Simulation summary

r2SCAN+rVV10 gives initially bare amorphous HfO2, after replacing 0.8 O per nm² by 2 Cl each (1.20 nm² cell) (remark: one patch of a glass that a learned potential made) a mean net atomic charge (Bader) before modification, surface Hf that gains 1 added Cl neighbours of 2.68 e, a final-state mean Bader charge of surface hafnium bonded to 1 added Cl of 2.68 e, a mean Hf–O back-bond length before modification, for back bonds that stay intact, surface Hf bonded to 1 of the added Cl of 2.149 Å and an average backbond length to O after the modification for surface Hf bound to 1 of the added Cl (intact backbonds only) of 2.118 Å.